Computed values

Formula & Space group & System & Theory & Remark & Result \\
\hline
V2Ni2PtPd & Pmm2, no. 25 & -0.5% (100) biaxial strain & r2SCAN & - & minimum optical phonon frequency ω_min at the Γ point (imaginary modes negative) 78.13 cm-1 \\
Ta3Ir & Pm-3n, no. 223 & - & HISS+SOC & - & density of states within about 0.2 eV of the Fermi energy 0.192 states/eV per atom \\
PdCu4In & F-43m, no. 216 & - & SevenNet-0 (machine-learned potential) & - & Voigt–Reuss–Hill shear modulus 26.61 GPa; Young's modulus (Voigt–Reuss–Hill average) 74.79 GPa; single-crystal elastic constant C11 159.9 GPa; single-crystal elastic constant C12 117.2 GPa; single-crystal elastic constant C44 30.82 GPa; ν_H 0.405 \\
thortveitite-type Sc2Si2O7 & - & under 3 GPa pressure & LDA & - & calculated VBM–CBM gap 4.32 eV \\
Sc2AgGa3 & P3m1, no. 156 & - & PET-OMat-S (machine-learned potential) & - & minimum optical phonon frequency ω_min at the Γ point (imaginary modes negative) 99.47 cm-1 \\
Ta2Mn & P21/m, no. 11 & - & LDA & - & V/N 14.8 A^3/atom \\
Ca2TiO4 & Pbam, no. 55 & - & HSE06 & - & calculated VBM–CBM gap 4.33 eV \\
Au2AsPO8 & C2 & +3.6% uniaxial strain along [010] & DD-RSH-CAM & - & calculated minimum direct band gap 5.404 eV \\
Ba3CdO4 & Cmmm, no. 65 & - & PBEsol+D3 & without LO-TO splitting & highest Γ-point phonon frequency 450 cm-1 \\
tetragonal CHN & - & under 4.5 GPa pressure & r2SCAN+D3(BJ) & - & V/N 9.8 A^3/atom \\
CuAuBi3 & P21/m, no. 11 & - & r2SCAN & - & minimum optical phonon frequency ω_min at the Γ point (imaginary modes negative) 30.13 cm-1 \\
Pb3HgSe2Te2 & P3m1, no. 156 & - & r2SCAN & doubtful & reciprocal of the direction-averaged inverse hole effective mass 0.214 m₀ \\
SnPbSi2O8 & Cmmm, no. 65 & - & PBEsol & without LO-TO splitting & highest Γ-point phonon frequency 793 cm-1 \\
Cd3HgZn2Te6 & P3m1, no. 156 & - & r2SCAN & - & V/N 33.0 A^3/atom \\
RbCs4F5 & C2/m, no. 12 & - & GW (G₀W₀@PBE) & - & calculated VBM–CBM gap 8.24 eV \\
TlNaTeBr4Cl2 & C2 & - & HLE16 & - & mean electronic dielectric constant ε_∞ 3.093; static refractive index n(0) averaged over directions 1.759 \\